First-principles data

According to LDA on r2SCAN geometries, the γ-line for a rigid shift of 1/2[1-10] on the (111) plane of titanium(IV) carbide (space group No. 225) (remark: not checked against measurements) has an unstable stacking fault energy γ<sub>usf</sub> with in-plane relaxation also allowed of 3053 mJ/m².

At the RPBE on r2SCAN geometries level, the γ-line for a rigid shift of 1/6[11-2] on the (111) plane of Pt<sub>3</sub>Ti (space group No. 221) (d = 2.26 Å between the atomic planes on either side of the cut) (remark: not checked against measurements; the energy rises all the way to the end) shows a γ<sub>us</sub> (normal relaxation only) of 532 mJ/m².

According to HSE06 on r2SCAN geometries, the γ-line for a rigid shift of 1/2[1-10] on the (111) plane of elemental silicon (space group No. 227) (shuffle set, 3% compressive strain normal to the slip plane, including work against the constant normal stress) (remark: not checked against measurements) has an unstable stacking fault energy γ<sub>usf</sub> with in-plane relaxation also allowed of 1758 mJ/m².

At the LDA on r2SCAN geometries level, slip by 1/6[11-2] on (111) in CdTe (space group F-43m) (in the glide set) (remark: not checked against measurements) shows a γ<sub>us</sub> (normal relaxation only) of 600 mJ/m² and a generalised stacking fault energy at complete slip, with relaxation restricted to the normal direction of 16.4 mJ/m².

According to r2SCAN meta-GGA, [001](010) slip in palladium monosilicide (space group No. 62) (slip between adjacent atomic layers 1.72 Å apart, cell setting with b < a < c) (remark: not checked against measurements) has a γ<sub>us</sub> (normal relaxation only) of 1268 mJ/m², a position of the unstable stacking fault as a fraction of the slip vector (normal relaxation only) of 0.25 and a peak restoring shear stress from the GSFE curve, normal-only relaxation of 14.39 GPa.

At the HSE06 on r2SCAN geometries level, [10-1](101) slip in germanium oxide (space group No. 136) (d = 0.74 Å between the atomic planes on either side of the cut) (remark: not checked against measurements) shows an unstable stacking fault energy γ<sub>usf</sub> with in-plane relaxation also allowed of 3013 mJ/m².

According to LDA on r2SCAN geometries, the γ-line for a rigid shift of 1/2[110] on the (001) plane of aluminium arsenide (space group No. 216) (d = 1.42 Å between the atomic planes on either side of the cut) (remark: not checked against measurements) has a γ<sub>us</sub> (normal relaxation only) of 2048 mJ/m².

At the PBEsol on r2SCAN geometries level, the γ-line for a rigid shift of 1/2[1-10] on the (111) plane of nickel disilicide (space group No. 225) (interplanar spacing at the slip plane 1.55 Å, 3% compressive strain normal to the slip plane, work against the constant normal stress included) (remark: not checked against measurements) shows a γ<sub>us</sub> (normal relaxation only) of 1493 mJ/m².